Computed values

Heusler MnNi2Sn (Fm-3m, no. 225)
functional: GGA-PBEsol
average DOS within approximately ±0.2 eV of the Fermi level: 0.657 states/eV per atom
mean carrier speed at the Fermi energy: 4.358 10⁵ m/s
spin polarization near EF: -28.25 %
largest local spin magnetic moment μ_spin: 3.356 μ_B

GeSiW (I4mm, no. 107)
functional: GGA-PBEsol
average DOS within approximately ±0.2 eV of the Fermi level: 0.158 states/eV per atom
mean carrier speed at the Fermi energy: 5.011 10⁵ m/s
polycrystalline shear modulus in the Voigt-Reuss-Hill approximation: 167.4 GPa
aggregate Young's modulus Y (VRH): 397.7 GPa
single-crystal elastic constant C11: 385.4 GPa
single-crystal elastic constant C12: 137.1 GPa

Se4SnV (P2/m, no. 10)
functional: PBE+D3(BJ)
average DOS within approximately ±0.2 eV of the Fermi level: 0.562 states/eV per atom
spin polarization near EF: 49.18 %
largest local spin magnetic moment μ_spin: 0.894 μ_B

rock-salt CGe(001) (Fm-3m, no. 225), 8.7 Å thick layer
functional: LDA
remark: doubtful
average DOS within approximately ±0.2 eV of the Fermi level: 0.427 states/eV per atom

Fe4Ni(001) (I4/mmm, no. 139), 14.2 Å thick layer
functional: revPBE
average DOS within approximately ±0.2 eV of the Fermi level: 0.964 states/eV per atom
spin polarization near EF: -69.22 %
largest local spin magnetic moment μ_spin: 3.038 μ_B

GeZr(100) (Pnma, no. 62), 14.0 Å thick layer
functional: GGA-PBEsol
average DOS within approximately ±0.2 eV of the Fermi level: 0.515 states/eV per atom

NSc, (001) surface slab, ca. 11 Å thick, outermost scandium exchanged for titanium
functional: WC
average DOS within approximately ±0.2 eV of the Fermi level: 0.305 states/eV per atom

cubic H2Ti
functional: GGA-PBE
average DOS within approximately ±0.2 eV of the Fermi level: 0.584 states/eV per atom
mean carrier speed at the Fermi energy: 1.895 10⁵ m/s

AsFe2(001) (P4/nmm, no. 129), 11.6 Å thick layer
functional: GGA-PBEsol
average DOS within approximately ±0.2 eV of the Fermi level: 0.861 states/eV per atom
spin polarization near EF: -44.82 %
largest local spin magnetic moment μ_spin: 2.487 μ_B

HfS4Sn (C2/m, no. 12), two-dimensional structure, 3-layer slab
functional: LDA
average DOS within approximately ±0.2 eV of the Fermi level: 0.107 states/eV per atom

InN2P (P3m1, no. 156), two-dimensional structure, 1L nanosheet
functional: LDA
average DOS within approximately ±0.2 eV of the Fermi level: 0.225 states/eV per atom

GaS2SeTi2(100) (C2, no. 5), 3.5 Å thick layer
functional: GGA-PBEsol
average DOS within approximately ±0.2 eV of the Fermi level: 0.769 states/eV per atom

Ge2Pt, (100) surface slab, ca. 12 Å thick, outermost germanium exchanged for lead
functional: r²SCAN
average DOS within approximately ±0.2 eV of the Fermi level: 0.507 states/eV per atom

Al, (10-10) surface slab, ca. 7 Å thick, outermost aluminum exchanged for nickel
functional: GGA-PBE
remark: doubtful
average DOS within approximately ±0.2 eV of the Fermi level: 0.383 states/eV per atom

rock-salt CHf(001) (Fm-3m, no. 225), 11.6 Å thick layer
functional: GGA-PBE
average DOS within approximately ±0.2 eV of the Fermi level: 0.141 states/eV per atom

Cd (I4/mmm, no. 139)
functional: r²SCAN
average DOS within approximately ±0.2 eV of the Fermi level: 0.297 states/eV per atom
mean carrier speed at the Fermi energy: 14.62 10⁵ m/s

hcp Ni(11-20), 7.5 Å thick layer
functional: GGA-PBE
remark: doubtful
average DOS within approximately ±0.2 eV of the Fermi level: 1.689 states/eV per atom

Fe2NiPt(110) (Pmmm, no. 47), 8.6 Å thick layer
functional: WC
average DOS within approximately ±0.2 eV of the Fermi level: 0.859 states/eV per atom
spin polarization near EF: -65.73 %
largest local spin magnetic moment μ_spin: 3.000 μ_B

NbSeTe (P-3m1, no. 164), two-dimensional structure, 2-layer slab
functional: PBE+D3(BJ)
average DOS within approximately ±0.2 eV of the Fermi level: 0.991 states/eV per atom

Ta2NbSi6 (C222), (001) surface, 13.1 Å film
functional: RPBE
average DOS within approximately ±0.2 eV of the Fermi level: 0.655 states/eV per atom

Cu(311), 9.7 Å thick layer
functional: PW91
average DOS within approximately ±0.2 eV of the Fermi level: 0.318 states/eV per atom

VS2 (P63/mmc), sheet, 2 layers
functional: PBE+D3(BJ)
average DOS within approximately ±0.2 eV of the Fermi level: 0.387 states/eV per atom
spin polarization near EF: -20.50 %
largest local spin magnetic moment μ_spin: 0.801 μ_B

NaCl-type LaTe(110), 13.6 Å thick layer
functional: GGA-PBEsol
remark: doubtful
average DOS within approximately ±0.2 eV of the Fermi level: 0.675 states/eV per atom

MnNbO4 (I-4m2, no. 119)
functional: GGA-PBE
average DOS within approximately ±0.2 eV of the Fermi level: 0.250 states/eV per atom
spin polarization near EF: 80.93 %
largest local spin magnetic moment μ_spin: 3.299 μ_B

WGe2 (I4/mmm)
functional: r²SCAN
average DOS within approximately ±0.2 eV of the Fermi level: 0.215 states/eV per atom
mean carrier speed at the Fermi energy: 4.738 10⁵ m/s

Pt2GeSi (Pmn21), (100) surface, 3.7 Å film
functional: GGA-PBE
average DOS within approximately ±0.2 eV of the Fermi level: 0.500 states/eV per atom

Pd(110), 11.0 Å thick layer
functional: GGA-PBEsol
average DOS within approximately ±0.2 eV of the Fermi level: 2.204 states/eV per atom

NbS4W (Pm, no. 6), two-dimensional structure, 2-layer slab
functional: PBE+D3(BJ)
average DOS within approximately ±0.2 eV of the Fermi level: 0.368 states/eV per atom

S4TaW (Cm, no. 8)
functional: optB88-vdW
average DOS within approximately ±0.2 eV of the Fermi level: 0.407 states/eV per atom

PtY2Zn(110) (P4/mmm, no. 123), 12.6 Å thick layer
functional: GGA-PBE
average DOS within approximately ±0.2 eV of the Fermi level: 0.693 states/eV per atom

CoTe2, (010) film, about 9 Å thick, with S for the outermost Te
functional: GGA-PBE
average DOS within approximately ±0.2 eV of the Fermi level: 0.821 states/eV per atom

rock-salt HfN (Fm-3m), (001) surface, 4.5 Å film
functional: GGA-PBE
average DOS within approximately ±0.2 eV of the Fermi level: 0.479 states/eV per atom